Simulation summary

## H6 Li1 Ta2 (space group C2/m)
r2SCAN meta-GGA results
ρλ along the worst axis: 853 ×10⁻¹⁶ Ω m²

## Ba1 S2 Se1 V1 (space group Amm2)
r²SCAN + spin-orbit coupling results
magnetocrystalline anisotropy energy per unit volume: 0.098 MJ/m³
magnetocrystalline energy: 0.072 meV per magnetic atom
magnetization due to electron spin: 0.10 T

## Ag3 Ba6 Ir1 (space group P2_1/c)
r2SCAN meta-GGA results
5p orbital population per Ba atom (occupied states): 6.0
centroid of the occupied Ba 5p PDOS (EF = 0): -14.25 eV
5d orbital population per Ir atom (occupied states): 8.9
centroid of the occupied Ir 5d PDOS (EF = 0): -1.99 eV
4d orbital population per Ag atom (occupied states): 9.9
centroid of the occupied Ag 4d PDOS (EF = 0): -4.86 eV

## Ba3 Sn2 Zn2 (space group C2/m)
r2SCAN meta-GGA results
abs. cross section per particle volume (small sphere in water, 400–700 nm): 19 μm²/μm³
abs. cross section per particle volume (small sphere in water, 700–1350 nm): 6.7 μm²/μm³

## Al5 Ni1 Pd1 Zr1 (space group I4mm)
r2SCAN meta-GGA results
3p orbital population per Al atom (occupied states): 2.2
centroid of the occupied Al 3p PDOS (EF = 0): -3.93 eV

## MnGe2I6 (space group P-31m)
r²SCAN+U+rVV10 results
minimum Mn–I interatomic distance: 2.93 angstrom
minimum Ge–I interatomic distance: 2.99 angstrom

## C34H28Cl4Cu2N2O8 (space group P-1)
r²SCAN+rVV10 results
n-type DOS effective mass: 17 m_e
conduction band effective density of states Nc at 300 K: 1.8e+21 cm⁻³
splitting between the lowest CB and the next like-spin CB: 0.83 eV
effective mass of holes: 3.4 m_e
mh* (DOS): 7.7 m_e
300 K effective density of valence-band states NV: 5.4e+20 cm⁻³

## C24H30Cl2N2O6 (space group P-1)
r²SCAN+rVV10 results
conduction-band effective mass: 4.30 m_e

## GeO2 (space group Pbcn)
HSE06 hybrid DFT results
calculated electronic band gap: 4.01 eV
experiment: GeO2 (rutile, P42/mnm): band gap 4.68 eV

## Br1 Cr2 I1 S2 (space group Pmm2)
r²SCAN+rVV10 results
conduction-band effective mass: 0.72 m_e

## KNa2PuBr6 (space group R3)
r²SCAN+U results
magnetization M: 0.50 Bohr magnetons per atom

## TlPb2LaBr8 (space group P2/m)
r²SCAN+rVV10 results
formation enthalpy: -1.38 eV atom⁻¹

## Y12Ga9Ge11 (space group Amm2)
r2SCAN meta-GGA results
4d orbital population per Y atom (occupied states): 2.2
centroid of the occupied Y 4d PDOS (EF = 0): -2.49 eV
4s orbital population per Ga atom (occupied states): 1.1
centroid of the occupied Ga 4s PDOS (EF = 0): -6.49 eV
4p orbital population per Ga atom (occupied states): 2.1
centroid of the occupied Ga 4p PDOS (EF = 0): -3.30 eV

## Au1 V7 (space group Pm-3)
r2SCAN meta-GGA results
ε1 at 633 nm: -9.8
imaginary part of the dielectric function at 633 nm: 27

## KSi (space group I41/acd)
r2SCAN meta-GGA results
second-order elastic constant C11: 31.4 GPa
second-order elastic constant C12: 11.8 GPa
second-order elastic constant C13: 12.0 GPa
second-order elastic constant C33: 35.3 GPa
second-order elastic constant C44: 12.2 GPa
second-order elastic constant C66: 12.8 GPa

## SrLaRh2N2 (space group P-4m2)
r2SCAN meta-GGA results
ρλ along the worst axis: 273 ×10⁻¹⁶ Ω m²

## In2 Pd5 Sn1 (space group I4/mmm)
r2SCAN meta-GGA results
reflectance at 450 nm: 42 %
reflectance at 550 nm: 47 %
reflectance at 633 nm: 58 %
reflectance at 650 nm: 61 %

## Tl2PtBr4Cl2 (space group C2/m)
r²SCAN+rVV10 shifted to the HSE06 gap results
long-wavelength limit of the optical refractive index n∞: 2.31
high-frequency relative permittivity: 5.32
refractive index n (λ = 589 nm): 2.49
long-wavelength birefringence: 0.104
birefringence Δn at 589 nm: 0.173
direct optical absorption onset E_onset at 1 μm⁻¹: 2.52 eV

## B4 F2 Gd4 O11 (space group C2/c)
r²SCAN shifted to the HSE06 gap results
refractive index at 589 nm nearly normal to the bc plane: 1.80
index of refraction for b-polarized light (589 nm): 1.81
refractive index n for 589 nm light polarised at 5° to the c axis: 1.83

## SmSnF7 (space group P21/c)
r2SCAN meta-GGA results
conduction-band effective mass: 0.85 m_e

## F4 Pb1 Rb1 Tl1 (space group I4mm)
r2SCAN meta-GGA results
formation enthalpy: -2.40 eV atom⁻¹

## Br2 Ni5 O12 Se4 (space group P-1)
r²SCAN+U shifted to the HSE06 gap results
long-wavelength limit of the optical refractive index n∞: 1.95
high-frequency relative permittivity: 3.80
refractive index n (λ = 589 nm): 2.00
long-wavelength birefringence: 0.056
birefringence Δn at 589 nm: 0.060
Abbe no.: 28

## CsMg2Hg2As3 (space group P-4m2)
r²SCAN+rVV10 results
average volume per atom: 26.7 Å³/atom

## Ba3 In3 Pt1 (space group C2/m)
r2SCAN meta-GGA results
5p orbital population per Ba atom (occupied states): 6.0
centroid of the occupied Ba 5p PDOS (EF = 0): -14.08 eV
5d orbital population per Pt atom (occupied states): 9.2
centroid of the occupied Pt 5d PDOS (EF = 0): -2.95 eV
5s orbital population per In atom (occupied states): 1.5
centroid of the occupied In 5s PDOS (EF = 0): -5.14 eV

## Cu1 N2 Ni1 Sr2 (space group Pmmm)
r2SCAN meta-GGA results
rigidity modulus: 47.3 GPa
E-modulus: 122 GPa
lateral contraction ratio ν: 0.29
density ρ: 5.32 g/cm³
incompressibility K: 95.1 GPa
universal anisotropy index (5G_V/GR + KV/KR − 6): 1.2

## Ag1 Ga3 Hf2 (space group Cm)
r2SCAN meta-GGA results
second-order elastic constant C44: 87.8 GPa
second-order elastic constant C55: 56.2 GPa
second-order elastic constant C66: 70.7 GPa
second-order elastic constant C15: -3.4 GPa
second-order elastic constant C25: 2.2 GPa
second-order elastic constant C35: -5.3 GPa

## Ac1 Rb2 S4 U1 (space group P2/m)
r²SCAN+rVV10 results
4p orbital population per Rb atom (occupied states): 6.0
Rb 4p-band center vs. VBM (occupied states): -12.41 eV
6d orbital population per Ac atom (occupied states): 1.8
5f orbital population per Ac atom (occupied states): 0.4
Ac 5f-band center vs. VBM (occupied states): -3.38 eV
6d orbital population per U atom (occupied states): 1.9

## Ge1 Ni1 Rh1 (space group Pnma)
r2SCAN meta-GGA results
imaginary dielectric function ε2 (interband only) at 0.5 eV: 54
imaginary dielectric function ε2 (interband only) at 0.75 eV: 45
imaginary dielectric function ε2 (interband only) at 1 eV: 32
imaginary dielectric function ε2 (interband only) at 1.25 eV: 24
imaginary dielectric function ε2 (interband only) at 1.5 eV: 28
imaginary dielectric function ε2 (interband only) at 2 eV: 19

## Co3 Ga1 Sc4 (space group P4/mmm)
r2SCAN meta-GGA results
perceptual lightness L*: 72
redness (a*): -2
b* coordinate in CIELAB colour space: -3
C*: 3

## Cu2 Mg1 Zn10 (space group Fmmm)
r2SCAN meta-GGA results
formation enthalpy: -0.06 eV atom⁻¹

## Hg2Sb2O7 (space group Fd-3m)
r2SCAN meta-GGA results
bulk elastic modulus: 177 GPa

## C6H4Cl3CsN2O3 (space group P21/m)
r²SCAN+rVV10 shifted to the HSE06 gap results
long-wavelength limit of the optical refractive index n∞: 1.77
high-frequency relative permittivity: 3.14
refractive index n (λ = 589 nm): 1.81
long-wavelength birefringence: 0.262
birefringence Δn at 589 nm: 0.296
Abbe no.: 25